## silanol-terminated SiO2 (α-cristobalite, (101) face) with 4.9 single ≡Si–OH sites per nm², C atom (in C3H9ClSbSeSi; bonded to 3 H and Si; one of 3 alike) of the adsorbed product of the step O-SbCl2* + Se(SiMe3)2 → O-SbCl(Se(SiMe3))* + SiMe3Cl (earlier: SbCl3 binds at O-H and loses Cl as HCl), areal coverage of 0.61 per square nanometer
r²SCAN ΔSCF on r²SCAN+rVV10 geometries results
remark: not checked against measurements; the product may have lower forms
initial-state part of the C 1s shift (relative to C bonded to 3 H and Si in gaseous Se(SiMe3)2): 0.23 eV